First-principles data

When chalcopyrite CdGeAs2 is calculated with N12-SX, the calculated widest gap near the Fermi level is 0.479 eV and the calculated gap between filled and empty levels is 0.479 eV. When it is measured, the band gap is 0.53 eV (chalcopyrite, 298 K). We ran DFT (LDA) on CaMnCl6 (C2, No. 5) and found that its net magnetic moment is 0.38 μB per atom. We ran DFT-PBEsol on a Sb-for-As substitution in Nb3AsSe3 (P63/m, No. 176) (1 in 4) and found that its substitution energy is 1.42 eV. When a W-for-Zr substitution in ZrS (I41md, No. 109) (1 in 18) is calculated with MS1 (remark: doubtful: it includes the strain energy of another functional's geometry), the substitution energy is 4.73 eV. When the Hf4AlP(101) surface (P4/mcc, No. 124) (6.1 Å film) is calculated with DFT-HSE06, the work function is 3.54 eV. When a La-for-Y substitution in YCu3Al2 (Cmmm, No. 65) (1 in 6) is calculated with DFT-r2SCAN, the density of states within about 0.4 eV of the Fermi level is 0.385 states/eV per atom. When the (100) surface of Al2PAs (Pmn21) (9.8 Å film) is calculated with MS1, the electron affinity is 3.68 eV. We ran MN12-SX on Cu4Mg2SiGeSe8 (Amm2, No. 38) and found that its calculated band gap is 1.35 eV.